Simulation summary

amorphous oxide with a metal composition of In:Ga:Zn = 2:3:1, In atom (bonded to 6 O; 3.69 Å from the defect) at interstitial H (charge -1; as a hydroxyl; nearest metals Zn at 2.2 Å, In at 2.4 Å, In at 2.6 Å, In at 2.8 Å and Ga at 3.3 Å) by LAK on r2SCAN geometries (remark: such values missed their lab check, which had only other elements; a learned potential made the glass; metals trap two of the electrons, and in HSE06 such forms are almost never as stable as charge +1) → ¹¹⁵In NMR quadrupolar coupling parameter C_Q -185 MHz
amorphous oxide with a metal composition of In:Ga:Zn = 5:1:3, In atom (bonded to 6 O at 2.11 to 2.30 Å), defect-free, melt-quenched sample 6 by r2SCAN with semicore states (remark: such values missed their lab check, which had only other elements; a learned potential made the glass) → ¹¹⁵In NMR quadrupolar coupling parameter C_Q 189 MHz
amorphous In-Zn-O with In:Zn = 1:1, In atom (bonded to 5 O; to 6 O without the defect; 2.31 Å from the defect) at an O vacancy with one H 4.6 Å away (charge -1; as H on metal; the missing O was bonded to 3 In and 1 Zn; the metals nearest to the vacant site are In at 1.7 Å, In at 2.3 Å, In at 2.5 Å, In at 2.5 Å and Zn at 3.5 Å) by LAK on r2SCAN geometries (remark: such values missed their lab check, which had only other elements; a learned potential made the glass; it may ionize in a larger cell; metals trap two of the electrons, and in HSE06 such forms are almost never as stable as charge +1) → ¹¹⁵In NMR quadrupolar coupling parameter C_Q 254 MHz
amorphous In-Zn oxide (In:Zn = 2:1), In atom (bonded to 6 O at 2.05 to 2.50 Å), defect-free, quenched sample 5 by LAK on r2SCAN geometries (remark: such values missed their lab check, which had only other elements; a learned potential made the glass) → ¹¹⁵In NMR quadrupolar coupling parameter C_Q 221 MHz
a-In2O3, In atom (bonded to 6 O at 2.07 to 2.26 Å), defect-free, melt-quenched sample 6 by r2SCAN with semicore states (remark: such values missed their lab check, which had only other elements; a learned potential made the glass) → ¹¹⁵In NMR quadrupolar coupling parameter C_Q -218 MHz
amorphous In-Ga-O with In:Ga = 2:1, In atom (bonded to 5 O; to 6 O without the defect; 2.28 Å from the defect) at an O vacancy (charge 0; the missing O was bonded to 4 In; nearest metals In at 1.8 Å, In at 2.1 Å, In at 2.3 Å, In at 2.7 Å and Ga at 3.7 Å) by DFT-r2SCAN (remark: such values missed their lab check, which had only other elements; a learned potential made the glass) → ¹¹⁵In NMR quadrupolar coupling parameter C_Q 183 MHz, quadrupolar asymmetry parameter ηQ 0.72
amorphous oxide with a metal composition of In:Ga:Zn = 1:4:1, In atom (bonded to 6 O; 3.66 Å from the defect) at an O vacancy (charge 0; the missing O was bonded to 2 Ga and 1 Zn; nearest metals Ga at 1.5 Å, Ga at 1.6 Å, Zn at 2.2 Å, Zn at 3.6 Å and Zn at 3.6 Å) by LAK on r2SCAN geometries (remark: such values missed their lab check, which had only other elements; a learned potential made the glass) → ¹¹⁵In NMR quadrupolar coupling parameter C_Q -100 MHz
amorphous In-Ga-O with In:Ga = 1:2, In atom (with a share of the trapped electrons; neighbours O at 2.13, 2.27, 2.31, 2.46 and 2.53 Å; nearest metal Ga at 2.64 Å; 1.68 Å from the defect) at an O vacancy (charge 0; the missing O was bonded to 2 In and 1 Ga; nearest metals Ga at 1.6 Å, In at 1.7 Å, In at 2.7 Å, In at 2.9 Å and Ga at 3.4 Å) by LAK on r2SCAN geometries (remark: such values missed their lab check, which had only other elements; a learned potential made the glass) → ¹¹⁵In NMR quadrupolar coupling parameter C_Q -392 MHz, quadrupolar asymmetry parameter ηQ 0.53
amorphous In-Zn oxide (In:Zn = 5:1), In atom (bonded to 5 O; 3.79 Å from the defect) at interstitial H (charge -1; as H on metal; nearest metals In at 1.9 Å, In at 2.0 Å, In at 2.9 Å, In at 3.1 Å and In at 3.3 Å) by HSE06 on r2SCAN geometries (remark: such values missed their lab check, which had only other elements; a learned potential made the glass; usually not the lowest form at this charge; includes a lasting rearrangement of the glass) → ¹¹⁵In NMR quadrupolar coupling parameter C_Q 236 MHz
amorphous In-Zn-O with In:Zn = 1:3, In atom (bonded to 5 O; 3.95 Å from the defect) at interstitial H (charge -1; as H on metal; nearest metals Zn at 1.7 Å, In at 1.9 Å, Zn at 2.2 Å, In at 2.5 Å and Zn at 2.9 Å) by LAK on r2SCAN geometries (remark: such values missed their lab check, which had only other elements; a learned potential made the glass; usually not the lowest form at this charge) → ¹¹⁵In NMR quadrupolar coupling parameter C_Q 174 MHz
amorphous In-Ga-O with In:Ga = 1:1, In atom (bonded to 5 O and 1 H; to 5 O without the defect; 2.12 Å from the defect) at interstitial H (charge -1; as H on metal; nearest metals In at 1.8 Å, In at 2.1 Å, In at 3.1 Å, Ga at 3.3 Å and Ga at 3.3 Å) by DFT-r2SCAN (remark: such values missed their lab check, which had only other elements; a learned potential made the glass; usually not the lowest form at this charge; includes a lasting rearrangement of the glass) → ¹¹⁵In NMR quadrupolar coupling parameter C_Q -246 MHz, quadrupolar asymmetry parameter ηQ 0.89
amorphous In-Ga-O with In:Ga = 3:1, In atom (bonded to 6 O; 3.31 Å from the defect) at an O vacancy holding two H (charge +2; as one H on metal and a hydroxyl; the missing O was bonded to 2 In and 2 Ga; nearest metals Ga at 1.8 Å, In at 2.4 Å, Ga at 2.4 Å, In at 2.4 Å and Ga at 3.4 Å) by LAK on r2SCAN geometries (remark: such values missed their lab check, which had only other elements; a learned potential made the glass) → ¹¹⁵In NMR quadrupolar coupling parameter C_Q 133 MHz
amorphous oxide with a metal composition of In:Ga:Zn = 3:2:1, In atom (bonded to 6 O at 2.04 to 2.39 Å), defect-free, melt-quenched sample 5 by r2SCAN with semicore states (remark: such values missed their lab check, which had only other elements; a learned potential made the glass) → ¹¹⁵In NMR quadrupolar coupling parameter C_Q -280 MHz
InGaZnO4 (amorphous, quench rate = 3 K/ps), In atom (bonded to 4 O and 1 H; to 5 O without the defect; 1.93 Å from the defect) at an O vacancy with one H 2.2 Å away (charge -1; as H on metal; the missing O was bonded to 1 In, 1 Ga and 2 Zn; the metals nearest to the vacant site are Ga at 1.7 Å, Zn at 1.8 Å, Zn at 2.3 Å, In at 2.4 Å and Zn at 2.9 Å) by DFT-r2SCAN (remark: such values missed their lab check, which had only other elements; a learned potential made the glass; metals trap two of the electrons, and in HSE06 such forms are almost never as stable as charge +1) → ¹¹⁵In NMR quadrupolar coupling parameter C_Q 247 MHz, quadrupolar asymmetry parameter ηQ 0.29
amorphous oxide with a metal composition of In:Ga:Zn = 1:1:4, In atom (bonded to 5 O; 3.85 Å from the defect) at an O vacancy holding one H (charge -1; as H on metal; the missing O was bonded to 1 Ga and 2 Zn; nearest metals Zn at 1.4 Å, Ga at 1.8 Å, Zn at 2.0 Å, Zn at 3.4 Å and In at 3.6 Å) by LAK on r2SCAN geometries (remark: such values missed their lab check, which had only other elements; a learned potential made the glass; it may ionize in a larger cell; metals trap two of the electrons, and in HSE06 such forms are almost never as stable as charge +1) → ¹¹⁵In NMR quadrupolar coupling parameter C_Q -185 MHz
amorphous oxide with a metal composition of In:Ga:Zn = 4:1:1, In atom (with a share of the trapped electrons; neighbours O at 2.08, 2.18, 2.21 and 2.23 Å; nearest metal In at 2.99 Å; 1.88 Å from the defect) at an O vacancy with one H 4.0 Å away (charge -1; as H on metal; the missing O was bonded to 4 In; the metals nearest to the vacant site are In at 1.7 Å, In at 1.9 Å, In at 2.0 Å, Zn at 3.7 Å and Ga at 3.8 Å) by HSE06 on r2SCAN geometries (remark: such values missed their lab check, which had only other elements; a learned potential made the glass; metals trap two of the electrons, and in HSE06 such forms are almost never as stable as charge +1; the sign means little, as η is near 1) → ¹¹⁵In NMR quadrupolar coupling parameter C_Q -212 MHz, quadrupolar asymmetry parameter ηQ 0.87